Simulation summary

Calculations on PdCu₅P₂As₂ (No. 42) with DFT-PBEsol yield a density of 6.543 g/cm³, a mean distance to the nearest neighbour of 2.308 Å, a lattice constant a of 7.524 Å, a lattice constant b of 7.748 Å, a lattice constant c of 11.07 Å and a mean distance from Cu to its 6 nearest neighbours of 2.483 Å.
Calculations on ZnZr₃ (No. 194) with DFT-PBEsol yield a density of 7.086 g/cm³, a mean distance to the nearest neighbour of 2.962 Å, a lattice constant a of 6.072 Å, a lattice constant c of 4.977 Å, a mean distance from Zr to its 12 nearest neighbours of 3.045 Å and a mean distance from Zn to its 12 nearest neighbours of 3.025 Å.
With rev-vdW-DF2, we obtain for Mn₂P₂As₃Br₃ (No. 157) a density of 4.692 g/cm³, a mean distance to the nearest neighbour of 2.504 Å, a lattice constant a of 6.830 Å, a lattice constant c of 5.574 Å and a mean distance from Br to its 2 nearest neighbours of 2.601 Å.
Calculations on Hf3Fe3Pb2Ge (P-6) with DFT-PBEsol yield a density of 12.61 g/cm³, a mean distance to the nearest neighbour of 2.572 Å, a lattice constant a of 7.166 Å, a lattice constant c of 3.525 Å, a mean distance from Ge to its 9 nearest neighbours of 2.582 Å and a mean distance from Pb to its 9 nearest neighbours of 2.826 Å.
With DFT-r2SCAN, we obtain for Ga₂AlIn₂As₄Sb (No. 8) a density of 5.191 g/cm³, a mean distance to the nearest neighbour of 2.508 Å, a lattice constant a of 13.90 Å, a lattice constant b of 4.198 Å, a lattice constant c of 10.28 Å and a β of the conventional cell of 119.4 °.
With DFT-PBE, we obtain for PtNi₄Ti₄GeSi₂ (No. 6) a density of 7.466 g/cm³, a mean distance to the nearest neighbour of 2.428 Å, a lattice constant a of 6.280 Å, a lattice constant b of 3.658 Å, a lattice constant c of 7.271 Å and a β of the conventional cell of 92.64 °.
With DFT-PBE, we obtain for Li₂AgNaS₂ (No. 115) a density of 3.052 g/cm³, a mean distance to the nearest neighbour of 2.636 Å, a mean distance from Na to its 4 nearest neighbours of 2.664 Å and a mean distance from Ag to its 4 nearest neighbours of 2.622 Å.
Calculations on ZrHf₂S₂Se₂Te₂ (No. 5) with r2SCAN+D3(BJ) yield a density of 6.320 g/cm³, a mean distance to the nearest neighbour of 2.641 Å, a lattice constant a of 6.563 Å, a lattice constant b of 11.38 Å, a lattice constant c of 6.523 Å and a β of the conventional cell of 93.79 °.
Calculations on Cd₅MgSSe₂Te₃ (No. 8) with DFT-PBE yield a density of 5.032 g/cm³, a mean distance to the nearest neighbour of 2.675 Å, a lattice constant a of 16.59 Å, a lattice constant b of 4.497 Å, a lattice constant c of 10.65 Å and a β of the conventional cell of 105.6 °.
With DFT-PBEsol, we obtain for Zn₃MgHg₂Se₆ (No. 1) a density of 6.057 g/cm³, a mean distance to the nearest neighbour of 2.486 Å, a lattice constant a of 7.160 Å, a lattice constant b of 7.163 Å, a lattice constant c of 7.172 Å and a mean distance from Zn to its 4 nearest neighbours of 2.454 Å.
With DFT-PBEsol, we obtain for GaAl₃Ag₄O₈ (No. 166) a density of 6.581 g/cm³, a mean distance to the nearest neighbour of 1.967 Å, a lattice constant a of 5.819 Å, a lattice constant c of 18.33 Å, a mean distance from Ga to its 6 nearest neighbours of 1.984 Å and a mean distance from Al to its 6 nearest neighbours of 1.925 Å.
Calculations on Lu₂GeSiO₇ (No. 8) with DFT-PBE yield a density of 6.422 g/cm³, a mean distance to the nearest neighbour of 1.783 Å, a lattice constant a of 6.820 Å, a lattice constant b of 8.962 Å, a lattice constant c of 4.876 Å and a β of the conventional cell of 102.5 °.
Calculations on ordered CuSe₀.₅S₁.₅ (No. 6) with DFT-PBE yield a density of 4.758 g/cm³, a mean distance to the nearest neighbour of 2.218 Å, a lattice constant a of 4.803 Å, a lattice constant b of 3.667 Å, a lattice constant c of 5.990 Å and a β of the conventional cell of 90.17 °.
Calculations on cubic BiK₃ with DFT-r2SCAN yield a density of 3.398 g/cm³, a mean distance to the nearest neighbour of 3.727 Å, a lattice constant a of 8.608 Å and a mean distance from K to its 8 nearest neighbours of 3.727 Å. Experimentally, it has a = 8.805 Å (BiF3 type). Experimentally, BiK3 (P63/mmc) has a density of 2.98 g/cm³.
With DFT (LDA), we obtain for Ta3Mo5 (Im-3m) a density of 13.50 g/cm³, a mean distance to the nearest neighbour of 2.733 Å, a lattice constant a of 6.313 Å, a mean distance from Mo to its 8 nearest neighbours of 2.733 Å and a mean distance from Ta to its 8 nearest neighbours of 2.733 Å.
With DFT-PBEsol, we obtain for TiO₂ (No. 152) a density of 2.245 g/cm³, a mean distance to the nearest neighbour of 1.808 Å, a lattice constant a of 5.712 Å, a lattice constant c of 6.273 Å and a mean distance from Ti to its 4 nearest neighbours of 1.808 Å. Measurements on TiO2 (tetragonal) find a density of 4.24 g/cm³ (X-ray).
Calculations on Ga₄AsPSb₂ (No. 6) with DFT-PBE yield a density of 5.033 g/cm³, a mean distance to the nearest neighbour of 2.496 Å, a lattice constant a of 6.872 Å, a lattice constant b of 4.174 Å, a lattice constant c of 7.226 Å and a β of the conventional cell of 90.03 °.
With DFT-PBE, we obtain for L12 Ni3Pt (Pm-3m) a density of 12.62 g/cm³, a mean distance to the nearest neighbour of 2.584 Å, a lattice constant a of 3.655 Å, a mean distance from Ni to its 12 nearest neighbours of 2.584 Å and a mean distance from Pt to its 12 nearest neighbours of 2.584 Å. Experimentally, Ni3Pt (Pm-3m) has a = 3.67 Å (cP4).
With DFT (LDA), we obtain for W₂Zn₂CaSr₃O₁₂ (No. 1) a density of 6.933 g/cm³, a mean distance to the nearest neighbour of 2.032 Å, a lattice constant a of 5.506 Å, a lattice constant b of 5.548 Å, a lattice constant c of 7.788 Å and a mean distance from Sr to its 8 nearest neighbours of 2.601 Å.
With DFT-PBE, we obtain for BC8 Ge a density of 5.487 g/cm³, a mean distance to the nearest neighbour of 2.478 Å, a lattice constant a of 7.059 Å and a mean distance from Ge to its 4 nearest neighbours of 2.524 Å. In the lab, Ge (Ia-3) shows a density of 5846 kg/m³ (δ, cubic, metastable, decompressed from high pressure) and a = 6.932 Å (BC8, 298 K, metastable, recovered from high pressure, powder X-ray diffraction).
With DFT-PBE, we obtain for TiHfW₂O₈ (No. 35) a density of 8.581 g/cm³, a mean distance to the nearest neighbour of 1.984 Å, a lattice constant a of 6.859 Å, a lattice constant b of 6.887 Å, a lattice constant c of 5.916 Å and a mean distance from Ti to its 6 nearest neighbours of 2.063 Å.
With DFT-PBEsol, we obtain for ordered Ta₀.₇₅Nb₀.₂₅P (No. 5) a density of 10.16 g/cm³, a mean distance to the nearest neighbour of 2.514 Å, a lattice constant a of 4.687 Å, a lattice constant b of 11.30 Å, a lattice constant c of 4.687 Å and a β of the conventional cell of 90.09 °.
With DFT-PBEsol, we obtain for NbCr₄TaC₆ (No. 47) a density of 8.219 g/cm³, a mean distance to the nearest neighbour of 2.060 Å, a lattice constant a of 2.996 Å, a lattice constant b of 4.251 Å, a lattice constant c of 8.786 Å and a mean distance from Ta to its 6 nearest neighbours of 2.152 Å.
With DFT-r2SCAN, we obtain for Bi₂Sb₂SeSTe₄ (No. 8) a density of 6.382 g/cm³, a mean distance to the nearest neighbour of 2.863 Å, a lattice constant a of 21.41 Å, a lattice constant b of 4.262 Å, a lattice constant c of 7.392 Å and a β of the conventional cell of 98.15 °.